According to DFT-r2SCAN, Li$_3$Mn$_2$Ni$_5$O$_{12}$ (C2, monoclinic) has a net moment of 0.59 μB/atom.